DFT results

Crystal; Method; Remark; Nearest-neighbor O distance at the saddle point of the minimum-barrier hop [angstrom]; Height h at the TS of the most favorable hop, above the top atom of the clean surface [angstrom]; Bader charge at the saddle point for the most favorable hop [e]; Adatom local spin magnetic moment, magnitude, by Hirshfeld analysis at the saddle of the minimum-barrier hop [μB]
lone tungsten atom on ruthenium (0001) carrying 25% of a monolayer of oxygen; r2SCAN+rVV10; "the slab's magnetism may be an artefact; the added element's arrangement is assumed"; 1.83; 0.75; 1.57; 0.00